DFT results

With HSE06 with spin–orbit coupling, we obtain for a Cd0.0625Zn0.9375Te/InAs heterostructure grown on InAs(110) a band offset VBM(first layer) − VBM(second layer) of -0.101 eV, a calculated band gap Eg of the first layer of 1.920 eV and a calculated band gap Eg of the second layer of 0.300 eV.
With a dielectric-dependent hybrid with spin–orbit coupling, we obtain for LaScO3/PbHf0.25Sn0.75O3 on PrScO3(001) a band offset VBM(first layer) − VBM(second layer) of -0.447 eV, a calculated band gap Eg of the first layer of 6.182 eV and a calculated band gap Eg of the second layer of 3.435 eV.